Relaxed structures from a DFT study of Ga on Zn's site at the intrinsic stacking fault on (111) in ZnS (F-43m)

They can include metastable forms and reference structures, such as a clean host or a free molecule. Learned potentials proposed many of the starting structures, and made any amorphous part.

A guest at one site (GaS96Zn95, charge +1), relaxed in r2SCAN:
192
Lattice="11.4345 -6.6017 0 0 13.2034 0 0 0 24.9151" pbc="T T T"
S 5.717 -3.301 2.325
S 9.528 -3.3 2.323
S 0 0 2.324
S 3.811 0 2.324
S 7.623 0 2.325
S 1.906 3.301 2.324
S 5.718 3.301 2.323
S 9.529 3.301 2.325
S 0 6.602 2.325
S 3.811 6.602 2.325
S 7.623 6.601 2.325
S 1.906 9.901 2.323
Zn 7.623 -4.402 3.095
Zn 11.433 -4.4 3.091
Zn 5.717 -1.1 3.094
Zn 9.529 -1.1 3.095
Zn 3.813 2.201 3.091
Zn 7.623 2.2 3.095
Zn 1.906 5.501 3.094
Zn 5.717 5.501 3.095
Zn 9.529 5.501 3.094
Zn 0 8.802 3.095
Zn 3.812 8.802 3.095
Zn 1.906 12.101 3.091
S 7.623 -4.402 5.437
S 11.432 -4.4 5.435
S 5.717 -1.1 5.436
S 9.53 -1.1 5.437
S 3.814 2.202 5.435
S 7.623 2.2 5.437
S 1.906 5.501 5.436
S 5.716 5.501 5.437
S 9.528 5.501 5.436
S 0 8.803 5.437
S 3.812 8.803 5.437
S 1.906 12.1 5.435
Zn 3.813 -2.201 6.201
Zn 7.624 -2.201 6.2
Zn 1.906 1.1 6.177
Zn 5.718 1.099 6.201
Zn 9.529 1.1 6.203
Zn 0.001 4.403 6.201
Zn 3.811 4.403 6.201
Zn 7.622 4.401 6.2
Zn 11.433 4.401 6.201
Zn 1.906 7.703 6.2
Zn 5.717 7.702 6.203
Zn 9.527 7.701 6.201
S 7.623 -2.201 8.544
S 1.906 1.1 8.534
S 9.529 1.1 8.547
S 7.623 4.401 8.544
S 1.906 7.701 8.544
S 5.717 7.702 8.547
S 9.529 -5.502 8.551
S 3.812 -2.2 8.551
S 5.717 1.1 8.551
S 0.001 4.401 8.551
S 3.811 4.401 8.551
S 0 11.003 8.551
Zn 5.721 -3.302 9.319
Zn 9.525 -3.299 9.314
Zn 0.004 0.002 9.279
Zn 3.808 0.002 9.28
Zn 7.626 -0.003 9.319
Zn 1.906 3.297 9.28
Zn 5.721 3.303 9.314
Zn 9.525 3.299 9.319
Zn 0.001 6.606 9.319
Zn 3.811 6.606 9.319
Zn 7.62 6.599 9.319
Zn 1.906 9.898 9.314
S 5.71 -3.293 11.664
S 9.521 -3.296 11.661
S 0.029 0.016 11.678
S 3.783 0.017 11.679
S 7.613 0.002 11.664
S 1.906 3.268 11.679
S 5.726 3.305 11.661
S 9.536 3.309 11.664
S 0.004 6.592 11.664
S 3.808 6.592 11.664
S 7.634 6.604 11.664
S 1.906 9.893 11.66
Ga 1.906 1.1 12.449
Zn 9.5 -5.472 12.472
Zn 7.614 -2.195 12.461
Zn 11.394 -2.189 12.472
Zn 5.747 1.13 12.473
Zn 9.529 1.1 12.451
Zn 3.852 4.412 12.472
Zn 7.632 4.406 12.461
Zn 1.906 7.691 12.461
Zn 5.718 7.702 12.452
Zn 0.011 10.962 12.472
Zn 3.801 10.962 12.473
S 9.524 -5.496 14.793
S 7.621 -2.199 14.791
S 11.427 -2.199 14.793
S 1.906 1.101 14.751
S 5.722 1.106 14.793
S 9.529 1.1 14.784
S 3.819 4.402 14.793
S 7.625 4.403 14.791
S 1.906 7.699 14.791
S 5.717 7.702 14.784
S 0.002 10.996 14.793
S 3.809 10.996 14.793
Zn 9.519 -3.295 15.59
Zn 3.85 -0.022 15.578
Zn 7.632 -0.002 15.582
Zn 11.432 0.009 15.582
Zn 1.906 3.345 15.578
Zn 5.727 3.307 15.591
Zn 9.523 3.294 15.582
Zn 3.814 6.611 15.582
Zn 7.614 6.6 15.582
Zn 11.397 6.58 15.577
Zn 1.906 9.892 15.591
Zn 5.724 9.896 15.582
S 9.525 -3.299 17.909
S 0.008 0.004 17.891
S 3.804 0.004 17.891
S 7.621 0.002 17.904
S 11.433 -0.003 17.904
S 1.906 3.292 17.891
S 5.721 3.303 17.909
S 9.532 3.301 17.904
S 3.813 6.599 17.904
S 7.625 6.604 17.904
S 1.906 9.898 17.909
S 5.714 9.903 17.904
Zn 11.43 -4.399 18.689
Zn 5.716 -1.1 18.686
Zn 9.526 -1.098 18.693
Zn 3.816 2.203 18.689
Zn 7.627 2.201 18.694
Zn 11.433 2.197 18.693
Zn 1.906 5.5 18.686
Zn 5.72 5.504 18.694
Zn 9.531 5.502 18.685
Zn 3.813 8.798 18.694
Zn 7.619 8.803 18.693
Zn 1.906 12.097 18.689
S 7.622 -4.4 21.018
S 1.906 -1.1 21.013
S 5.714 -1.098 21.012
S 9.528 -1.1 21.018
S 0.001 2.2 21.013
S 3.811 2.2 21.013
S 7.624 2.201 21.019
S 1.906 5.497 21.012
S 5.719 5.502 21.019
S 9.532 5.503 21.011
S 0 8.801 21.018
S 3.811 8.801 21.019
Zn 9.528 -5.501 21.797
Zn 3.811 -2.201 21.797
Zn 7.62 -2.199 21.797
Zn 1.906 1.1 21.797
Zn 5.718 1.101 21.797
Zn 9.529 1.1 21.801
Zn -0.001 4.401 21.797
Zn 3.813 4.401 21.797
Zn 7.626 4.403 21.797
Zn 1.906 7.698 21.797
Zn 5.717 7.702 21.801
Zn 0.001 11.002 21.797
S 9.529 -5.501 24.127
S 3.811 -2.201 24.127
S 7.621 -2.2 24.127
S 1.906 1.1 24.127
S 5.717 1.1 24.127
S 9.529 1.1 24.131
S 0 4.401 24.127
S 3.812 4.401 24.127
S 7.625 4.402 24.127
S 1.906 7.7 24.128
S 5.717 7.702 24.131
S 0 11.003 24.127
Zn 5.717 -3.301 24.905
Zn 9.528 -3.3 24.902
Zn 0 0 24.903
Zn 3.812 0 24.903
Zn 7.623 0 24.905
Zn 1.906 3.301 24.903
Zn 5.719 3.301 24.902
Zn 9.529 3.301 24.904
Zn 0 6.601 24.905
Zn 3.812 6.601 24.905
Zn 7.624 6.602 24.904
Zn 1.906 9.901 24.902

A guest at one site (GaS96Zn95, charge +1), relaxed in r2SCAN:
192
Lattice="11.4345 -6.6017 0 0 13.2034 0 0 0 24.9151" pbc="T T T"
S 5.721 -3.303 2.326
S 9.528 -3.299 2.324
S 0 0 2.324
S 3.814 0 2.324
S 7.623 0 2.32
S 1.907 3.302 2.325
S 5.714 3.299 2.326
S 9.528 3.299 2.324
S 0 6.606 2.326
S 3.812 6.602 2.32
S 7.621 6.602 2.324
S 1.907 9.901 2.324
Zn 7.626 -4.403 3.094
Zn 1.909 -1.102 3.079
Zn 5.721 -1.102 3.088
Zn 9.529 -1.097 3.088
Zn 0 2.203 3.079
Zn 3.809 2.199 3.094
Zn 7.621 2.199 3.088
Zn 1.906 5.505 3.088
Zn 5.715 5.5 3.088
Zn 9.527 5.5 3.079
Zn 0 8.805 3.094
Zn 3.815 8.8 3.088
S 7.63 -4.405 5.445
S 1.913 -1.105 5.432
S 5.723 -1.103 5.432
S 9.529 -1.094 5.432
S 0 2.209 5.432
S 3.805 2.196 5.446
S 7.618 2.197 5.432
S 1.906 5.507 5.432
S 5.712 5.498 5.432
S 9.522 5.497 5.432
S 0 8.81 5.445
S 3.817 8.799 5.432
Zn 9.538 -5.507 6.164
Zn 3.825 -2.208 6.196
Zn 7.629 -2.198 6.203
Zn 1.896 1.095 6.164
Zn 5.717 1.094 6.203
Zn 9.524 1.104 6.203
Zn 0 4.416 6.196
Zn 3.806 4.404 6.203
Zn 7.61 4.393 6.196
Zn 1.911 7.706 6.203
Zn 5.718 7.695 6.203
Zn 0 11.014 6.163
S 3.82 -2.206 8.539
S 7.631 -2.208 8.544
S 5.707 1.097 8.544
S 9.531 1.111 8.544
S 0 4.411 8.539
S 3.803 4.394 8.544
S 7.615 4.396 8.539
S 1.904 7.713 8.544
S 5.728 7.699 8.544
S 9.557 -5.518 8.559
S 1.877 1.084 8.559
S 0 11.036 8.558
Zn 5.727 -3.307 9.337
Ga 0 0 9.331
Zn 7.624 0 9.332
Zn 5.707 3.295 9.337
Zn 0 6.613 9.337
Zn 3.812 6.602 9.332
Zn 9.54 -3.26 9.351
Zn 3.841 -0.03 9.351
Zn 1.895 3.341 9.351
Zn 9.488 3.29 9.351
Zn 7.593 6.571 9.351
Zn 1.946 9.892 9.35
S 0.001 0 11.632
S 5.719 -3.302 11.668
S 9.531 -3.294 11.672
S 3.817 -0.005 11.672
S 7.624 0 11.664
S 1.904 3.307 11.672
S 5.716 3.299 11.668
S 9.522 3.299 11.672
S 0.001 6.603 11.668
S 3.812 6.601 11.664
S 7.618 6.596 11.672
S 1.913 9.901 11.671
Zn 9.491 -5.48 12.462
Zn 3.821 -2.206 12.473
Zn 7.616 -2.195 12.466
Zn 1.945 1.122 12.463
Zn 5.727 1.103 12.466
Zn 9.528 1.091 12.466
Zn 0 4.412 12.474
Zn 3.819 4.407 12.466
Zn 7.614 4.396 12.474
Zn 1.908 7.692 12.466
Zn 5.709 7.705 12.466
Zn 0.001 10.958 12.463
S 9.534 -5.504 14.78
S 3.813 -2.201 14.795
S 7.623 -2.201 14.792
S 1.901 1.097 14.78
S 5.717 1.1 14.792
S 9.529 1.101 14.792
S 0 4.402 14.795
S 3.812 4.401 14.792
S 7.622 4.4 14.796
S 1.906 7.702 14.792
S 5.718 7.702 14.792
S 0 11.008 14.78
Zn 5.72 -3.302 15.582
Zn 9.529 -3.3 15.577
Zn 0 0 15.582
Zn 3.813 -0.001 15.578
Zn 7.624 0 15.58
Zn 1.906 3.302 15.578
Zn 5.715 3.3 15.582
Zn 9.528 3.3 15.577
Zn 0 6.604 15.582
Zn 3.812 6.602 15.58
Zn 7.622 6.601 15.577
Zn 1.907 9.902 15.578
S 5.717 -3.301 17.906
S 9.529 -3.303 17.902
S 0.001 0 17.903
S 3.81 0.001 17.902
S 7.623 0 17.905
S 1.907 3.299 17.902
S 5.718 3.301 17.906
S 9.531 3.302 17.902
S 0.001 6.601 17.906
S 3.812 6.602 17.905
S 7.625 6.603 17.902
S 1.904 9.903 17.902
Zn 7.623 -4.401 18.686
Zn 1.907 -1.101 18.686
Zn 5.717 -1.099 18.685
Zn 9.529 -1.102 18.685
Zn 0 2.202 18.686
Zn 3.813 2.201 18.687
Zn 7.625 2.201 18.685
Zn 1.907 5.5 18.685
Zn 5.719 5.502 18.685
Zn 9.528 5.501 18.686
Zn 0 8.801 18.686
Zn 3.811 8.803 18.685
S 7.624 -4.401 21.016
S 1.906 -1.1 21.016
S 5.717 -1.1 21.016
S 9.529 -1.101 21.016
S 0 2.2 21.016
S 3.812 2.2 21.016
S 7.624 2.201 21.016
S 1.906 5.5 21.016
S 5.719 5.502 21.016
S 9.529 5.501 21.016
S 0.001 8.802 21.016
S 3.811 8.803 21.016
Zn 9.529 -5.502 21.792
Zn 3.812 -2.201 21.793
Zn 7.623 -2.201 21.791
Zn 1.906 1.1 21.792
Zn 5.718 1.101 21.791
Zn 9.529 1.099 21.791
Zn 0.001 4.401 21.793
Zn 3.813 4.401 21.791
Zn 7.623 4.401 21.793
Zn 1.906 7.701 21.791
Zn 5.717 7.702 21.791
Zn 0.001 11.002 21.792
S 9.529 -5.501 24.128
S 3.813 -2.201 24.129
S 7.623 -2.201 24.127
S 1.906 1.1 24.128
S 5.718 1.1 24.127
S 9.529 1.1 24.127
S 0 4.402 24.129
S 3.812 4.401 24.127
S 7.623 4.401 24.129
S 1.906 7.702 24.127
S 5.718 7.702 24.127
S 0 11.003 24.128
Zn 5.719 -3.302 24.899
Zn 9.529 -3.3 24.897
Zn 0 0 24.896
Zn 3.813 0 24.897
Zn 7.624 0 24.895
Zn 1.907 3.301 24.897
Zn 5.716 3.3 24.899
Zn 9.529 3.3 24.897
Zn 0 6.603 24.899
Zn 3.812 6.602 24.895
Zn 7.623 6.602 24.897
Zn 1.906 9.902 24.897

A guest at one site (GaS96Zn95, charge +1), relaxed in r2SCAN:
192
Lattice="11.4345 -6.6017 0 0 13.2034 0 0 0 24.9151" pbc="T T T"
S 5.716 -3.3 2.324
S 9.529 -3.302 2.324
S 0 0 2.324
S 3.812 0 2.324
S 7.623 0 2.328
S 1.906 3.3 2.324
S 5.719 3.302 2.325
S 9.53 3.301 2.324
S 0 6.6 2.325
S 3.812 6.601 2.328
S 7.624 6.602 2.325
S 1.906 9.902 2.324
Zn 7.622 -4.401 3.099
Zn 1.906 -1.101 3.1
Zn 5.717 -1.1 3.102
Zn 9.529 -1.101 3.102
Zn 0.001 2.2 3.1
Zn 3.813 2.201 3.099
Zn 7.624 2.201 3.102
Zn 1.906 5.5 3.102
Zn 5.718 5.501 3.102
Zn 9.529 5.501 3.1
Zn 0 8.801 3.099
Zn 3.811 8.802 3.102
S 7.622 -4.401 5.436
S 1.906 -1.1 5.437
S 5.717 -1.101 5.438
S 9.53 -1.101 5.438
S 0.001 2.2 5.437
S 3.813 2.201 5.436
S 7.624 2.201 5.438
S 1.906 5.501 5.438
S 5.718 5.501 5.438
S 9.529 5.501 5.437
S 0.001 8.801 5.436
S 3.812 8.802 5.438
Zn 9.528 -5.501 6.203
Zn 3.812 -2.201 6.208
Zn 7.624 -2.201 6.207
Zn 1.908 1.101 6.203
Zn 5.718 1.1 6.207
Zn 9.529 1.1 6.207
Zn 0.001 4.401 6.208
Zn 3.812 4.401 6.207
Zn 7.624 4.401 6.208
Zn 1.907 7.702 6.207
Zn 5.718 7.702 6.207
Zn 0.001 11.001 6.203
S 9.527 -5.5 8.546
S 3.812 -2.201 8.55
S 7.624 -2.201 8.548
S 1.909 1.102 8.547
S 5.718 1.1 8.548
S 9.529 1.101 8.548
S 0.001 4.401 8.55
S 3.812 4.401 8.548
S 7.624 4.401 8.55
S 1.907 7.702 8.548
S 5.718 7.701 8.548
S 0.001 11 8.546
Zn 5.719 -3.302 9.318
Zn 9.529 -3.3 9.318
Zn 0.001 0 9.294
Zn 3.813 -0.001 9.318
Zn 7.624 0 9.32
Zn 1.907 3.302 9.318
Zn 5.717 3.3 9.317
Zn 9.528 3.3 9.318
Zn 0.001 6.603 9.317
Zn 3.812 6.602 9.32
Zn 7.622 6.601 9.318
Zn 1.907 9.901 9.318
S 5.718 -3.301 11.665
S 9.529 -3.302 11.672
S 0.001 0 11.655
S 3.812 0.001 11.672
S 7.624 0 11.668
S 1.907 3.3 11.672
S 5.718 3.301 11.665
S 9.53 3.301 11.672
S 0.001 6.602 11.665
S 3.812 6.602 11.668
S 7.624 6.602 11.672
S 1.906 9.903 11.672
Zn 9.533 -5.504 12.402
Zn 3.816 -2.203 12.437
Zn 7.619 -2.199 12.441
Zn 1.903 1.098 12.401
Zn 5.721 1.103 12.441
Zn 9.53 1.096 12.441
Zn 0 4.405 12.437
Zn 3.816 4.403 12.441
Zn 7.62 4.399 12.437
Zn 1.906 7.698 12.441
Zn 5.714 7.705 12.441
Zn 0.001 11.007 12.401
S 9.558 -5.518 14.8
S 3.819 -2.205 14.784
S 7.63 -2.208 14.786
S 1.878 1.084 14.8
S 5.708 1.098 14.786
S 9.533 1.11 14.786
S 0 4.41 14.783
S 3.806 4.393 14.786
S 7.616 4.397 14.783
S 1.903 7.711 14.786
S 5.728 7.7 14.786
S 0 11.036 14.8
Zn 5.727 -3.306 15.577
Zn 9.539 -3.261 15.589
Ga 0.001 0 15.567
Zn 3.842 -0.028 15.589
Zn 7.624 0 15.568
Zn 1.897 3.341 15.589
Zn 5.709 3.296 15.577
Zn 9.49 3.289 15.589
Zn 0.001 6.612 15.577
Zn 3.812 6.602 15.568
Zn 7.594 6.574 15.589
Zn 1.945 9.891 15.589
S 5.714 -3.3 17.903
S 9.522 -3.3 17.906
S 0 0 17.864
S 3.816 0.005 17.906
S 7.623 0 17.898
S 1.913 3.302 17.906
S 5.721 3.302 17.903
S 9.532 3.294 17.906
S 0 6.598 17.903
S 3.812 6.601 17.898
S 7.619 6.607 17.906
S 1.904 9.896 17.906
Zn 7.613 -4.395 18.699
Zn 1.944 -1.122 18.69
Zn 5.726 -1.102 18.695
Zn 9.526 -1.092 18.694
Zn 0 2.244 18.691
Zn 3.822 2.206 18.699
Zn 7.617 2.193 18.694
Zn 1.909 5.51 18.694
Zn 5.709 5.499 18.694
Zn 9.49 5.479 18.691
Zn 0 8.79 18.699
Zn 3.818 8.795 18.694
S 7.62 -4.4 21.019
S 1.899 -1.096 21.004
S 5.716 -1.098 21.017
S 9.528 -1.103 21.017
S 0 2.191 21.004
S 3.815 2.202 21.019
S 7.626 2.201 21.017
S 1.907 5.499 21.017
S 5.719 5.503 21.017
S 9.537 5.505 21.005
S 0 8.799 21.019
S 3.809 8.802 21.017
Zn 9.524 -5.499 21.802
Zn 3.81 -2.2 21.798
Zn 7.621 -2.199 21.805
Zn 1.911 1.103 21.801
Zn 5.721 1.101 21.805
Zn 9.529 1.097 21.805
Zn 0 4.399 21.798
Zn 3.815 4.403 21.805
Zn 7.625 4.402 21.798
Zn 1.907 7.698 21.805
Zn 5.714 7.703 21.805
Zn 0.001 10.997 21.801
S 9.53 -5.502 24.126
S 3.809 -2.199 24.124
S 7.622 -2.2 24.13
S 1.906 1.1 24.125
S 5.719 1.101 24.13
S 9.529 1.099 24.13
S 0 4.397 24.124
S 3.813 4.401 24.13
S 7.627 4.403 24.124
S 1.906 7.7 24.13
S 5.717 7.703 24.13
S 0 11.003 24.125
Zn 5.715 -3.299 24.909
Zn 9.528 -3.301 24.909
Zn 0 0 24.909
Zn 3.812 0 24.909
Zn 7.623 0 24.912
Zn 1.907 3.301 24.909
Zn 5.721 3.302 24.909
Zn 9.53 3.3 24.909
Zn 0 6.598 24.909
Zn 3.812 6.601 24.912
Zn 7.623 6.602 24.909
Zn 1.906 9.902 24.909

A guest at one site (GaS96Zn95, charge +1), relaxed in r2SCAN:
192
Lattice="11.4345 -6.6017 0 0 13.2034 0 0 0 24.9151" pbc="T T T"
S 5.723 -3.303 2.32
S 9.536 -3.304 2.333
S 3.819 -0.004 2.32
S 7.628 -0.003 2.32
S 1.906 3.309 2.32
S 5.711 3.297 2.333
S 9.524 3.298 2.32
S 0 6.608 2.32
S 3.812 6.608 2.32
S 7.618 6.599 2.32
S 11.427 6.598 2.32
S 1.906 9.911 2.333
Zn 1.906 -1.089 3.053
Zn 5.731 -1.107 3.085
Zn 9.535 -1.097 3.091
Zn 0.01 2.196 3.053
Zn 3.802 2.195 3.053
Zn 7.623 2.194 3.091
Zn 11.429 2.205 3.09
Zn 1.906 5.517 3.084
Zn 5.711 5.505 3.091
Zn 9.516 5.494 3.085
Zn 3.817 8.806 3.091
Zn 7.624 8.796 3.091
S 7.633 -4.404 5.432
S 1.906 -1.067 5.447
S 5.726 -1.105 5.427
S 9.537 -1.107 5.432
S 0.028 2.184 5.447
S 3.783 2.185 5.447
S 7.613 2.197 5.432
S 1.906 5.511 5.427
S 5.71 5.495 5.432
S 9.521 5.497 5.427
S 0.002 8.813 5.432
S 3.809 8.813 5.432
Zn 3.852 -2.211 6.234
Zn 7.634 -2.206 6.22
Ga 1.906 1.101 6.217
Zn 5.747 1.071 6.234
Zn 9.529 1.101 6.215
Zn 0.011 4.442 6.234
Zn 3.801 4.442 6.234
Zn 7.613 4.395 6.22
Zn 11.395 4.391 6.234
Zn 1.906 7.714 6.22
Zn 5.717 7.702 6.215
Zn 9.499 7.673 6.234
S 7.62 -2.199 8.547
S 1.906 1.101 8.514
S 9.529 1.101 8.544
S 7.625 4.403 8.547
S 1.906 7.7 8.547
S 5.718 7.702 8.544
S 9.524 -5.496 8.551
S 11.428 -2.198 8.551
S 5.722 1.105 8.551
S 3.818 4.403 8.551
S 0.001 10.997 8.551
S 3.81 10.997 8.551
Zn 9.518 -3.294 9.348
Zn 3.851 -0.022 9.343
Zn 7.632 -0.002 9.345
Zn 11.433 0.01 9.345
Zn 1.906 3.347 9.343
Zn 5.727 3.307 9.348
Zn 9.522 3.295 9.345
Zn 3.814 6.612 9.345
Zn 7.614 6.599 9.345
Zn 11.396 6.58 9.343
Zn 1.906 9.891 9.348
Zn 5.724 9.896 9.345
S 5.717 -3.3 11.671
S 9.528 -3.3 11.671
S 0.005 0.003 11.66
S 3.807 0.003 11.66
S 7.623 0 11.67
S 1.906 3.296 11.66
S 5.718 3.302 11.671
S 9.529 3.302 11.67
S 0 6.602 11.67
S 3.812 6.602 11.67
S 7.623 6.602 11.671
S 1.906 9.902 11.671
Zn 9.528 -5.5 12.461
Zn 3.812 -2.202 12.461
Zn 7.622 -2.199 12.464
Zn 1.906 1.101 12.467
Zn 5.719 1.101 12.461
Zn 9.529 1.101 12.464
Zn -0.001 4.402 12.461
Zn 3.813 4.402 12.461
Zn 7.624 4.402 12.465
Zn 1.906 7.701 12.464
Zn 5.717 7.702 12.464
Zn 0 11.002 12.46
S 9.53 -5.502 14.789
S 3.812 -2.198 14.789
S 7.624 -2.2 14.793
S 1.906 1.101 14.791
S 5.716 1.1 14.789
S 9.529 1.101 14.793
S 0.002 4.401 14.789
S 3.81 4.401 14.789
S 7.623 4.401 14.793
S 1.906 7.703 14.793
S 5.717 7.702 14.793
S 0 11.005 14.789
Zn 5.717 -3.3 15.574
Zn 9.53 -3.301 15.573
Zn -0.001 0 15.576
Zn 3.813 0 15.576
Zn 7.623 0.001 15.574
Zn 1.906 3.302 15.576
Zn 5.716 3.301 15.573
Zn 9.529 3.302 15.574
Zn 0 6.602 15.574
Zn 3.811 6.602 15.574
Zn 7.624 6.602 15.574
Zn 1.906 9.904 15.573
S 5.717 -3.3 17.904
S 9.529 -3.301 17.903
S 0 0 17.905
S 3.812 0 17.905
S 7.623 0.001 17.904
S 1.906 3.301 17.905
S 5.717 3.301 17.903
S 9.529 3.302 17.904
S 0 6.602 17.904
S 3.811 6.602 17.904
S 7.624 6.602 17.904
S 1.906 9.904 17.903
Zn 7.623 -4.4 18.679
Zn 1.906 -1.1 18.68
Zn 5.718 -1.1 18.681
Zn 9.529 -1.1 18.678
Zn 0 2.201 18.68
Zn 3.812 2.201 18.68
Zn 7.623 2.201 18.678
Zn 1.906 5.502 18.681
Zn 5.718 5.502 18.678
Zn 9.529 5.502 18.681
Zn 0.001 8.803 18.678
Zn 3.811 8.803 18.678
S 7.623 -4.401 21.014
S 1.906 -1.1 21.016
S 5.718 -1.1 21.018
S 9.529 -1.1 21.014
S 0 2.201 21.016
S 3.812 2.201 21.017
S 7.623 2.201 21.014
S 1.906 5.503 21.018
S 5.717 5.502 21.014
S 9.528 5.501 21.018
S 0 8.803 21.014
S 3.811 8.803 21.014
Zn 9.528 -5.501 21.785
Zn 3.812 -2.201 21.785
Zn 7.625 -2.201 21.787
Zn 1.906 1.101 21.784
Zn 5.718 1.101 21.785
Zn 9.529 1.101 21.783
Zn 0 4.402 21.785
Zn 3.812 4.402 21.785
Zn 7.622 4.401 21.787
Zn 1.906 7.704 21.787
Zn 5.717 7.702 21.783
Zn 0 11.002 21.785
S 9.527 -5.501 24.128
S 3.813 -2.202 24.128
S 7.627 -2.202 24.129
S 1.906 1.101 24.127
S 5.719 1.101 24.128
S 9.529 1.101 24.123
S -0.001 4.403 24.127
S 3.813 4.403 24.128
S 7.619 4.399 24.129
S 1.906 7.707 24.129
S 5.717 7.702 24.123
S -0.001 11.002 24.128
Zn 5.72 -3.302 24.891
Zn 9.531 -3.302 24.897
Zn 3.814 -0.001 24.883
Zn 7.626 -0.001 24.891
Zn 1.906 3.304 24.882
Zn 5.715 3.3 24.897
Zn 9.526 3.299 24.891
Zn 0 6.605 24.891
Zn 3.812 6.606 24.891
Zn 7.62 6.601 24.891
Zn 11.432 6.601 24.883
Zn 1.906 9.906 24.897
